Relaxed structures from a DFT study of In on P's site at the In core of the 30° Shockley partial in InP (F-43m)

They can include metastable forms and reference structures, such as a clean host or a free molecule. Learned potentials proposed many of the starting structures, and made any amorphous part.

The defect in the dipole's cell (In289P287), relaxed in r2SCAN with forces of up to 0.11 eV/Å left:
576
Lattice="22.3452 -20.4671 0.9988 21.172 20.4671 -0.9253 0 0 16.707" pbc="T T T"
P 12.981 9.793 -0.408
P 17.939 6.403 -0.259
In 15.407 10.641 -0.27
In 29.923 10.642 -0.332
P 25.152 6.365 -0.197
In 27.558 7.214 -0.248
In 20.248 9.799 -0.216
P 27.531 9.772 -0.242
P 15.455 13.201 -0.25
In 25.102 14.032 -0.179
In 17.875 14.064 -0.181
P 22.703 13.143 -0.13
P 17.956 16.621 -0.078
P 25.132 16.589 -0.099
In 15.862 0.444 0.028
In 22.894 10.562 -0.014
In 20.385 17.47 -0.045
P 13.524 -0.477 0.137
In 27.997 -2.983 0.229
In 13.549 -3.032 0.295
P 32.973 -3.739 0.366
In 11.179 -6.566 0.492
In 32.944 -6.319 0.481
P 11.228 -4.049 0.501
P 8.74 -7.282 0.631
In 6.348 -3.006 0.746
In 35.413 -2.922 0.849
P 6.396 -0.443 0.878
In 4.061 0.467 0.999
P 42.963 -0.439 1.109
In 40.569 0.431 1.172
P 4.409 3.002 1.249
P 35.619 -0.391 1.283
In 6.86 3.832 1.306
P 6.922 6.388 1.418
In 35.926 3.891 1.524
P 9.981 -0.632 1.635
P 35.971 6.442 1.565
In 9.359 7.207 1.611
P 11.903 2.933 1.712
P 33.522 3.129 1.693
P 14.275 6.405 1.743
In 31.152 7.287 1.71
P 31.141 9.834 1.743
In 11.776 10.678 1.659
In 14.314 3.845 1.832
P 28.77 6.383 1.834
In 16.71 7.262 1.824
P 16.664 9.827 1.824
P 19.19 2.98 1.937
In 28.83 3.822 1.889
P 21.539 6.363 1.862
In 23.959 7.19 1.908
In 26.422 10.634 1.896
P 26.318 13.186 1.893
P 31.264 -0.453 1.977
P 26.431 2.963 1.952
In 21.612 3.807 1.959
P 24.056 9.742 2.041
In 19.03 10.887 1.973
P 19.047 13.392 1.993
In 21.518 14.064 1.953
P 21.573 16.621 2.043
In 23.981 17.478 2.014
P 24.179 -0.451 2.1
In 12.25 0.421 2.14
In 19.35 0.429 2.122
In 26.579 0.41 2.064
P 16.948 -0.423 2.178
P 19.532 -17.478 2.303
In 21.938 -16.617 2.255
P 22.006 -14.06 2.339
In 24.421 -13.212 2.342
In 21.994 -6.394 2.336
P 21.928 -3.839 2.257
In 17.104 -2.977 2.296
In 24.344 -3.001 2.263
In 33.508 0.662 2.334
In 17.201 -13.191 2.403
P 24.442 -10.653 2.371
P 17.203 -10.636 2.431
In 19.61 -9.793 2.378
In 26.861 -9.809 2.413
P 26.854 -7.251 2.379
P 19.583 -7.237 2.358
P 14.71 -3.843 2.41
P 29.232 -3.84 2.35
In 31.651 -2.95 2.391
In 14.754 -6.401 2.451
In 29.275 -6.397 2.454
In 9.968 -3.096 2.484
P 31.713 -10.685 2.556
In 12.383 -9.816 2.574
P 12.36 -7.265 2.617
P 34.158 -7.214 2.597
In 7.543 -6.427 2.729
In 36.592 -6.388 2.829
P 7.565 -3.877 2.785
In 7.828 0.431 2.807
P 36.654 -3.83 2.922
In 39.099 -2.994 3.021
P 2.978 -0.432 3.11
P 39.37 -0.446 3.241
In 0.587 0.438 3.17
In 36.978 0.382 3.353
P 8.139 2.931 3.377
P 37.099 2.966 3.576
In 10.597 3.731 3.739
P 10.593 6.314 3.717
In 34.777 7.273 3.671
In 32.381 3.987 3.809
P 32.349 6.516 3.802
In 13.012 7.221 3.814
P 12.99 9.794 3.764
P 17.893 6.385 3.931
In 20.305 7.248 3.931
In 27.572 7.228 3.928
In 15.412 10.65 3.896
In 29.973 10.662 3.862
P 15.44 13.216 3.939
P 15.532 2.98 3.958
P 30.039 2.966 3.964
In 17.96 3.826 4.009
In 25.231 3.806 4.042
P 25.171 6.359 3.995
P 20.278 9.814 3.966
P 27.588 9.784 3.978
In 22.702 10.639 4.023
P 22.717 13.199 4.031
In 25.129 14.05 3.995
In 30.124 0.386 4.105
P 22.827 2.957 4.054
In 17.832 14.135 4.089
P 25.193 16.614 4.072
P 17.923 16.674 4.149
In 20.365 17.475 4.142
P 27.734 -0.456 4.191
P 20.582 -0.437 4.197
In 15.664 0.434 4.229
In 22.98 0.407 4.179
P 23.132 -17.472 4.342
In 25.552 -16.613 4.344
In 20.721 -2.989 4.34
In 18.318 -16.625 4.401
P 25.629 -14.057 4.435
In 20.797 -13.209 4.433
P 23.206 -7.245 4.432
In 18.379 -6.393 4.449
P 25.565 -3.852 4.37
P 18.318 -3.838 4.378
In 27.983 -2.997 4.412
P 13.225 -0.428 4.366
P 18.39 -14.062 4.478
In 28.053 -13.211 4.498
P 28.085 -10.65 4.512
P 20.811 -10.649 4.464
In 16.006 -9.796 4.531
In 23.224 -9.802 4.455
P 15.976 -7.244 4.522
In 25.626 -6.406 4.456
P 32.989 -3.726 4.54
In 13.48 -2.98 4.477
P 13.607 -10.651 4.631
In 30.509 -9.795 4.624
P 30.529 -7.223 4.561
In 11.121 -6.353 4.68
In 32.947 -6.308 4.654
P 11.062 -3.762 4.694
P 8.741 -7.252 4.809
In 6.435 -2.997 4.916
In 35.454 -2.962 5.024
P 6.741 -0.438 5.001
In 4.296 0.431 5.145
In 33.596 0.654 5.131
P 42.884 -0.433 5.302
In 40.491 0.432 5.379
P 4.448 2.984 5.416
P 35.844 -0.465 5.488
In 6.886 3.817 5.463
P 6.936 6.379 5.579
In 35.952 3.902 5.68
P 35.981 6.45 5.746
In 9.367 7.208 5.775
In 11.781 10.68 5.831
P 11.843 2.891 5.92
P 33.568 3.105 5.865
P 14.232 6.367 5.931
In 31.149 7.296 5.911
P 31.154 9.84 5.944
In 14.276 3.802 6.022
In 28.823 3.825 6.034
P 21.526 6.387 6.03
P 28.769 6.385 6.011
In 16.66 7.226 6.008
P 16.646 9.788 5.981
In 26.318 10.619 6.039
P 19.194 2.981 6.111
P 26.428 2.959 6.133
In 21.606 3.829 6.119
In 23.943 7.219 6.066
P 23.909 9.775 6.099
In 19.07 10.638 6.062
P 19.086 13.199 6.109
P 26.301 13.174 6.075
In 21.505 14.049 6.123
P 31.472 -0.382 6.178
P 21.572 16.607 6.208
In 23.983 17.477 6.169
P 24.153 -0.455 6.29
P 16.97 -0.432 6.274
In 19.365 0.43 6.258
In 26.544 0.406 6.268
In 21.922 -16.615 6.435
P 21.925 -3.841 6.443
In 24.34 -3.003 6.444
P 19.513 -17.476 6.481
P 22 -14.058 6.516
In 24.413 -13.202 6.52
P 24.439 -10.645 6.545
P 19.581 -7.236 6.543
In 21.993 -6.396 6.518
P 14.712 -3.852 6.536
P 29.259 -3.818 6.522
In 17.104 -2.984 6.452
In 17.21 -13.186 6.58
P 17.206 -10.632 6.616
In 19.613 -9.792 6.559
In 26.86 -9.802 6.589
P 26.864 -7.243 6.553
In 14.761 -6.407 6.61
In 29.286 -6.379 6.628
In 31.679 -2.906 6.565
In 12.104 0.407 6.563
P 31.718 -10.685 6.727
In 12.395 -9.821 6.719
P 12.364 -7.272 6.707
P 34.147 -7.213 6.774
In 7.529 -6.452 6.917
In 9.927 -3.1 6.923
In 36.576 -6.391 7.024
P 7.529 -3.904 7.006
P 36.638 -3.833 7.135
In 39.065 -2.951 7.239
P 3.006 -0.427 7.197
In 7.682 0.447 7.235
In 0.611 0.439 7.289
P 39.305 -0.409 7.479
In 36.909 0.471 7.612
P 8.091 2.966 7.58
P 9.933 -0.627 7.745
P 37.097 3.023 7.767
In 34.769 7.283 7.848
In 10.561 3.747 7.937
P 10.574 6.325 7.898
P 12.994 9.795 7.934
In 32.372 3.902 7.957
P 32.363 6.455 7.968
In 12.994 7.223 7.996
In 29.91 10.642 8.03
P 15.556 2.979 8.132
P 30.008 2.995 8.13
P 17.895 6.393 8.108
In 20.318 7.226 8.122
In 27.554 7.215 8.102
P 20.285 9.782 8.143
P 27.514 9.772 8.122
In 15.424 10.638 8.058
P 15.457 13.2 8.104
In 30.182 0.449 8.209
P 22.814 2.965 8.217
In 17.969 3.841 8.182
In 25.222 3.814 8.213
P 25.147 6.37 8.157
In 22.7 10.625 8.187
P 22.695 13.183 8.208
In 25.101 14.032 8.171
In 17.882 14.051 8.199
P 27.791 -0.444 8.337
P 17.958 16.609 8.287
P 25.129 16.588 8.251
In 20.384 17.472 8.313
P 20.536 -0.433 8.382
In 15.86 0.445 8.381
In 22.942 0.411 8.359
P 23.139 -17.472 8.508
In 25.561 -16.615 8.503
P 25.582 -3.852 8.539
In 20.704 -2.985 8.518
P 13.523 -0.478 8.491
In 18.33 -16.615 8.588
P 25.631 -14.059 8.6
In 20.801 -13.206 8.614
P 20.818 -10.647 8.642
In 23.23 -9.801 8.635
P 23.214 -7.244 8.609
In 18.365 -6.388 8.629
In 25.634 -6.406 8.63
P 18.296 -3.831 8.556
In 13.549 -3.033 8.648
In 27.999 -2.987 8.582
P 18.394 -14.055 8.659
In 28.06 -13.226 8.663
P 28.077 -10.661 8.683
In 15.995 -9.791 8.712
P 15.958 -7.234 8.704
P 30.519 -7.229 8.738
P 32.968 -3.736 8.72
P 13.588 -10.627 8.815
In 30.496 -9.801 8.789
In 11.177 -6.567 8.846
In 32.935 -6.314 8.832
P 11.227 -4.051 8.853
P 8.738 -7.283 8.986
In 6.345 -3.009 9.1
In 35.405 -2.916 9.205
P 6.394 -0.445 9.23
In 4.059 0.466 9.356
P 42.962 -0.437 9.465
In 40.57 0.438 9.536
P 35.617 -0.386 9.639
P 4.406 3 9.604
In 6.857 3.83 9.659
P 6.917 6.385 9.771
In 35.927 3.892 9.881
P 35.973 6.442 9.921
P 9.976 -0.638 9.988
P 33.524 3.13 10.049
In 9.353 7.204 9.961
In 11.749 10.68 9.983
P 11.891 2.922 10.066
P 14.239 6.384 10.103
In 31.155 7.285 10.06
P 31.138 9.832 10.096
In 14.302 3.828 10.188
In 28.834 3.819 10.239
P 21.527 6.37 10.213
P 28.775 6.38 10.178
In 16.663 7.232 10.187
In 23.939 7.219 10.245
P 16.636 9.79 10.156
In 19.063 10.63 10.219
In 26.304 10.62 10.216
P 26.301 13.177 10.245
P 31.264 -0.453 10.333
P 19.184 2.973 10.29
P 26.437 2.96 10.299
In 21.599 3.814 10.295
P 23.891 9.776 10.283
P 19.082 13.19 10.286
In 21.499 14.039 10.306
P 24.187 -0.468 10.43
In 26.581 0.406 10.414
P 21.562 16.598 10.397
In 23.974 17.462 10.367
P 16.947 -0.427 10.531
In 12.245 0.411 10.495
In 19.349 0.424 10.476
In 21.939 -16.617 10.612
P 21.929 -3.842 10.609
In 17.102 -2.98 10.649
In 24.347 -3.013 10.608
P 19.532 -17.472 10.66
P 22.007 -14.06 10.694
In 24.422 -13.213 10.696
P 24.442 -10.654 10.725
In 19.613 -9.794 10.733
P 26.853 -7.254 10.733
P 19.583 -7.238 10.711
In 21.995 -6.396 10.689
P 29.231 -3.843 10.705
In 31.648 -2.95 10.747
In 33.506 0.663 10.692
In 17.203 -13.191 10.758
P 17.207 -10.637 10.788
In 26.861 -9.811 10.767
In 14.753 -6.403 10.805
In 29.273 -6.399 10.809
P 14.709 -3.846 10.762
In 9.961 -3.103 10.836
P 31.694 -10.688 10.897
In 12.38 -9.817 10.929
P 34.15 -7.213 10.943
P 12.357 -7.267 10.97
In 7.529 -6.439 11.081
P 7.558 -3.887 11.139
In 36.583 -6.384 11.174
In 7.823 0.425 11.161
P 36.651 -3.827 11.272
In 39.1 -2.998 11.378
P 2.975 -0.445 11.463
In 0.586 0.429 11.528
P 39.37 -0.451 11.6
In 36.978 0.38 11.71
P 8.131 2.925 11.731
P 37.1 2.964 11.932
In 34.776 7.271 12.025
In 10.586 3.722 12.093
P 10.575 6.304 12.073
P 12.926 9.781 12.087
In 32.381 3.987 12.164
P 32.348 6.516 12.155
In 12.99 7.209 12.172
In 15.324 10.651 12.174
In 29.934 10.658 12.194
P 15.525 2.969 12.313
P 30.038 2.966 12.318
P 17.882 6.371 12.285
P 25.175 6.367 12.315
In 20.301 7.219 12.288
In 27.573 7.229 12.266
P 20.25 9.778 12.318
P 27.536 9.785 12.282
P 15.436 13.209 12.271
In 25.119 14.042 12.35
P 22.844 2.911 12.355
In 17.955 3.814 12.364
In 25.229 3.81 12.379
In 22.674 10.626 12.38
P 22.708 13.184 12.385
In 17.864 14.052 12.369
P 25.186 16.605 12.427
P 27.732 -0.457 12.544
P 20.582 -0.446 12.549
In 22.99 0.372 12.51
In 30.122 0.386 12.459
P 17.935 16.609 12.474
In 20.364 17.451 12.501
In 15.66 0.425 12.581
P 23.131 -17.479 12.697
In 25.551 -16.617 12.7
P 25.564 -3.854 12.723
P 18.316 -3.843 12.73
In 20.719 -2.997 12.693
P 13.221 -0.436 12.72
In 18.319 -16.624 12.758
P 18.39 -14.062 12.834
P 25.628 -14.06 12.79
In 20.798 -13.209 12.788
P 20.813 -10.649 12.819
In 23.226 -9.803 12.81
P 23.206 -7.246 12.786
In 18.377 -6.397 12.803
In 25.626 -6.408 12.811
In 13.475 -2.987 12.829
In 27.982 -2.999 12.767
In 28.051 -13.213 12.853
P 28.084 -10.651 12.867
In 16.004 -9.798 12.885
P 15.974 -7.247 12.876
P 30.527 -7.225 12.916
P 32.986 -3.728 12.894
P 13.606 -10.653 12.984
In 30.509 -9.797 12.977
In 11.113 -6.358 13.032
In 32.945 -6.311 13.007
P 11.057 -3.767 13.047
P 8.731 -7.257 13.16
In 6.429 -3.004 13.269
In 35.451 -2.965 13.376
P 6.738 -0.444 13.356
In 4.291 0.42 13.499
In 33.592 0.655 13.489
P 42.883 -0.453 13.659
In 40.496 0.43 13.732
P 35.839 -0.467 13.841
P 4.445 2.976 13.771
In 6.882 3.813 13.818
P 6.931 6.375 13.936
In 35.953 3.899 14.036
P 35.979 6.447 14.101
In 9.361 7.205 14.133
P 33.566 3.106 14.221
In 11.777 10.677 14.186
P 11.833 2.88 14.272
P 21.612 6.24 14.269
P 14.215 6.347 14.286
In 31.143 7.297 14.261
P 16.442 9.752 14.272
P 31.136 9.84 14.274
In 18.812 10.578 14.306
In 21.634 3.71 14.437
In 14.264 3.787 14.374
In 28.818 3.829 14.384
P 28.762 6.388 14.357
In 16.644 7.199 14.362
In 23.972 7.21 14.404
In 26.322 10.61 14.38
P 19.064 13.157 14.445
P 26.295 13.166 14.429
P 31.468 -0.383 14.534
P 19.191 2.963 14.464
P 26.423 2.962 14.477
P 23.91 9.767 14.456
In 21.493 13.995 14.487
In 23.974 17.462 14.526
P 24.151 -0.459 14.642
P 16.964 -0.442 14.628
In 19.359 0.413 14.611
In 26.54 0.408 14.618
P 21.567 16.567 14.568
P 19.516 -17.478 14.835
In 21.924 -16.615 14.789
P 21.924 -3.843 14.797
In 17.099 -2.993 14.806
In 24.34 -3.006 14.798
P 22.001 -14.058 14.871
In 17.208 -13.186 14.934
In 24.414 -13.201 14.874
P 24.443 -10.644 14.901
In 19.612 -9.792 14.913
In 26.864 -9.801 14.947
P 19.58 -7.237 14.897
P 26.864 -7.241 14.91
In 21.992 -6.397 14.872
P 14.707 -3.857 14.889
P 29.258 -3.818 14.877
In 31.679 -2.907 14.921
In 12.1 0.399 14.915
P 17.204 -10.633 14.97
In 14.757 -6.412 14.962
In 29.288 -6.38 14.985
P 31.714 -10.688 15.084
In 12.38 -9.823 15.063
P 12.359 -7.274 15.058
P 34.151 -7.217 15.125
In 7.524 -6.456 15.271
In 9.925 -3.104 15.276
In 36.584 -6.398 15.367
P 7.527 -3.908 15.359
P 36.641 -3.84 15.481
In 39.076 -2.977 15.563
P 3.003 -0.439 15.552
In 0.611 0.435 15.641
In 7.682 0.445 15.587
P 39.307 -0.428 15.82
P 8.092 2.964 15.934
In 36.915 0.462 15.962
P 9.932 -0.63 16.099
P 37.099 3.015 16.12
In 34.763 7.284 16.2
In 10.562 3.747 16.291
In 32.366 3.904 16.311
P 10.575 6.324 16.254
P 32.356 6.459 16.321
In 20.453 7.057 16.329
In 12.996 7.222 16.354
P 15.557 2.979 16.483
P 30.001 3 16.483
In 17.973 3.842 16.534
In 30.178 0.452 16.563
P 22.821 2.948 16.582
In 25.225 3.809 16.564
P 20.536 -0.436 16.737
P 27.785 -0.439 16.69
In 22.946 0.397 16.72
P 23.14 -17.476 16.861
In 18.331 -16.617 16.941
In 25.561 -16.616 16.857
P 18.294 -3.833 16.91
P 25.578 -3.845 16.899
In 20.702 -2.988 16.871
P 18.394 -14.056 17.012
P 25.631 -14.059 16.954
In 20.8 -13.205 16.967
In 28.059 -13.224 17.019
P 28.085 -10.66 17.041
P 20.818 -10.647 16.996
In 23.23 -9.799 16.989
P 23.214 -7.243 16.963
In 18.363 -6.389 16.982
In 25.633 -6.4 16.986
In 15.988 -9.792 17.063
P 15.955 -7.235 17.057
P 30.525 -7.229 17.093
P 13.579 -10.626 17.16
In 30.507 -9.802 17.153
